Calculated properties

Formula & System & Method & Remark & Result \\
\hline
free-standing (101) slab of polar orthorhombic (Pca21) Hf$_{0.5}$Zr$_{0.5}$O$_2$ with 8 cation layers & polar axis c, Hf and Zr in alternate planes, with 1 × (O²⁻ added on the positive face and O²⁻ taken off on the negative face) per 37 Å² cell & r²SCAN+rVV10 & not checked against measurements; it may have no barrier to the lower form; only metastable & mean bond length of O bound to 2 cations (at the polarization's negative face) 2.06 Å; mean Bader charge of O bound to 2 cations (at the polarization's negative face) -1.34 e; mean bond length of O bound to 3 cations (at the polarization's negative face) 2.13 Å; mean Bader charge of O bound to 3 cations (at the polarization's negative face) -1.31 e \\
free-standing ($\bar{1}$11) slab of monoclinic (P21/c) HfO$_2$ with 8 cation layers & unpassivated & r²SCAN+rVV10 & not checked against measurements & mean bond length of O bound to 2 cations (at the surface) 1.97 Å; mean Bader charge of O bound to 2 cations (at the surface) -1.21 e; mean bond length of O bound to 3 cations (at the surface) 2.13 Å; mean Bader charge of O bound to 3 cations (at the surface) -1.33 e; mean bond length of O bound to 4 cations (at the surface) 2.18 Å; mean Bader charge of O bound to 4 cations (at the surface) -1.35 e \\
a free-standing (111) film of 4 cation layers cut from monoclinic (P21/c) ZrO2 & bare & r²SCAN+rVV10 & not checked against measurements & mean bond length of O bound to 2 cations (at the surface) 2.01 Å; mean Bader charge of O bound to 2 cations (at the surface) -1.26 e; mean bond length of O bound to 3 cations (at the surface) 2.16 Å; mean Bader charge of O bound to 3 cations (at the surface) -1.34 e; mean bond length of O bound to 4 cations (at the surface) 2.22 Å; mean Bader charge of O bound to 4 cations (at the surface) -1.35 e \\